Q: What does optB88-vdW on rev-vdW-DF2 geometries give for an ordered monolayer of the aminosilane C16H21NSi (O-H* + R-SiMe2(NMe2) → O-SiMe2R* + HNMe2, R = biphenyl-4-yl) on α-Al₂O₃(0001) hydroxylated to 15.3 bridge-bonded OH per nm² (remark: not checked against measurements; a small difference, which magnifies errors)?
A: The ΔE_rxn per additional molecule for a coverage change from 2.04 to 2.56 nm⁻² (exothermic if negative) is -0.2 eV.

Q: What does BEEF-vdW on rev-vdW-DF2 geometries give for an ordered monolayer of the silanetriol C11H26O4Si (O-H* + R-Si(OH)3 → O-Si(OH)2R* + H2O, R = 11-hydroxyundecyl) on β-Si₃N₄(0001) surface with 6.0 OH/nm² and 6.0 NH/nm² (remark: not checked against measurements; the silanes aren't cross-linked; a small difference, which magnifies errors)?
A: The ΔE_rxn per additional molecule for a coverage change from 2.00 to 4.00 nm⁻² (exothermic if negative) is -0.4 eV.

Task: estimate the optB88-vdW//r2SCAN+rVV10 result for an inhibitor layer of (dimethylamino)trimethylsilane (bound by SiMe3(NMe2) + H* → SiC3H9* + C2H7N) on OH-terminated a-MoO₃ (4.1 OH/nm²) as a model for molybdenum native oxide (simulation cell cross-section 1.46 nm²) (remark: r2SCAN+rVV10 missed its lab check on layers' densities and losses; one patch of a glass that a learned potential made).
Answer: differential reaction energy per molecule between coverages of 0 and 0.7 nm⁻² -1.31 eV, differential reaction energy per molecule between coverages of 0.7 and 1.4 nm⁻² -1.01 eV, differential reaction energy per molecule between coverages of 1.4 and 2 nm⁻² -0.90 eV, differential reaction energy per molecule between coverages of 2 and 2.7 nm⁻² -0.89 eV and differential reaction energy per molecule between coverages of 2.7 and 3.4 nm⁻² -0.44 eV

Task: estimate the optB88-vdW on rev-vdW-DF2 geometries result for an ordered monolayer of the phosphonic acid C6H7O3P (R-PO(OH)2 → RPO3H* + ½ H2, R = phenyl) on clean Mo(110) (remark: not checked against measurements; a small difference, which magnifies errors).
Answer: ΔE_rxn per additional molecule for a coverage change from 3.58 to 4.09 nm⁻² (exothermic if negative) -3.6 eV and ΔE_rxn per additional molecule for a coverage change from 4.09 to 4.77 nm⁻² (exothermic if negative) -4.5 eV

Task: estimate the ωB97M-V//r2SCAN+rVV10 result for an inhibitor layer of (diethylamino)trimethylsilane (bound by SiMe3(NEt2) + H* → SiC3H9* + C4H11N) on amorphous HfO2 with 6.7 OH per nm² (1.19 nm² cell) (remark: r2SCAN+rVV10 missed its lab check on layers' densities and losses; one patch of a glass that a learned potential made).
Answer: differential reaction energy per molecule between coverages of 0 and 0.8 nm⁻² -1.05 eV, differential reaction energy per molecule between coverages of 0.8 and 1.7 nm⁻² -1.14 eV, differential reaction energy per molecule between coverages of 1.7 and 2.5 nm⁻² -0.80 eV and differential reaction energy per molecule between coverages of 2.5 and 3.3 nm⁻² -0.60 eV

Q: What does rev-vdW-DF2 give for an ordered monolayer of the thiol C11H24S (R-SH → RS* + ½ H2, R = undecyl) on unmodified TiN (100) surface (remark: not checked against measurements; a small difference, which magnifies errors)?
A: The ΔE_rxn per additional molecule for a coverage change from 3.20 to 3.74 nm⁻² (exothermic if negative) is -1.8 eV and the ΔE_rxn per additional molecule for a coverage change from 3.74 to 4.48 nm⁻² (exothermic if negative) is -2.4 eV.

Task: estimate the BEEF-vdW on rev-vdW-DF2 geometries result for an ordered monolayer of the carboxylic acid C12H24O2 (R-COOH → RCOO* + ½ H2, R = undecyl) on clean W(110) (remark: not checked against measurements; a small difference, which magnifies errors).
Answer: ΔE_rxn per additional molecule for a coverage change from 4.04 to 4.72 nm⁻² (exothermic if negative) -3.1 eV

Q: What does optB88-vdW on rev-vdW-DF2 geometries give for an ordered monolayer of the thiol C11H25NS (R-SH → RS* + ½ H2, R = 11-aminoundecyl) on clean Cu(111) (remark: not checked against measurements; without the metal adatoms that real thiolates bind; a small difference, which magnifies errors)?
A: The ΔE_rxn per additional molecule for a coverage change from 3.64 to 4.55 nm⁻² (exothermic if negative) is -2.5 eV and the ΔE_rxn per additional molecule for a coverage change from 4.55 to 5.21 nm⁻² (exothermic if negative) is -2.3 eV.

Q: What does optB88-vdW on rev-vdW-DF2 geometries give for an ordered monolayer of the carboxylic acid C13H10O2 (R-COOH → RCOO* + ½ H2, R = biphenyl-4-yl) on clean Ru(0001) (remark: not checked against measurements; a small difference, which magnifies errors)?
A: The ΔE_rxn per additional molecule for a coverage change from 3.17 to 3.97 nm⁻² (exothermic if negative) is -2.9 eV and the ΔE_rxn per additional molecule for a coverage change from 3.97 to 4.54 nm⁻² (exothermic if negative) is -2.7 eV.

Q: What does optB88-vdW on rev-vdW-DF2 geometries give for an ordered monolayer of the silanetriol C12H28O3Si (O-H* + R-Si(OH)3 → O-Si(OH)2R* + H2O, R = dodecyl) on α-cristobalite SiO2(101) with 4.9 single silanols per nm² (remark: not checked against measurements; the silanes aren't cross-linked; a small difference, which magnifies errors)?
A: The ΔE_rxn per additional molecule for a coverage change from 2.45 to 4.90 nm⁻² (exothermic if negative) is -2.2 eV.

Task: estimate the rev-vdW-DF2 result for an ordered monolayer of the carboxylic acid C7H6O2 (R-COOH → RCOO* + H*, R = phenyl, H* on a surface anion) on bare monoclinic ZrO2(-111) (remark: not checked against measurements; a small difference, which magnifies errors).
Answer: ΔE_rxn per additional molecule for a coverage change from 2.25 to 4.51 nm⁻² (exothermic if negative) -1.8 eV

Task: estimate the rev-vdW-DF2//r2SCAN+rVV10 result for an inhibitor layer of acetic acid (bound by AcOH + H* → C2H3O2* + H2) on Si(100)-(2×1):H with one H per dimer atom (simulation cell cross-section 1.18 nm²) (remark: r2SCAN+rVV10 missed its lab check on layers' densities and losses; this layer may not form).
Answer: differential reaction energy per molecule between coverages of 5.1 and 5.9 nm⁻² -0.62 eV and differential reaction energy per molecule between coverages of 5.9 and 6.8 nm⁻² -0.66 eV

Task: estimate the optB88-vdW on rev-vdW-DF2 geometries result for an ordered monolayer of the thiol C10H5F17S (R-SH → RS* + H*, R = 1H,1H,2H,2H-perfluorodecyl, H* on a surface anion) on bare wurtzite ZnO(10-10) (remark: not checked against measurements; a small difference, which magnifies errors).
Answer: ΔE_rxn per additional molecule for a coverage change from 1.99 to 2.39 nm⁻² (exothermic if negative) -3.2 eV and ΔE_rxn per additional molecule for a coverage change from 2.39 to 2.98 nm⁻² (exothermic if negative) -3.0 eV

Q: What does optB88-vdW on rev-vdW-DF2 geometries give for an ordered monolayer of the carboxylic acid C3H6O2 (R-COOH → RCOO* + ½ H2, R = ethyl) on bare Co(0001) (remark: not checked against measurements; a small difference, which magnifies errors)?
A: The ΔE_rxn per additional molecule for a coverage change from 3.81 to 4.76 nm⁻² (exothermic if negative) is -1.6 eV and the ΔE_rxn per additional molecule for a coverage change from 4.76 to 5.44 nm⁻² (exothermic if negative) is -0.6 eV.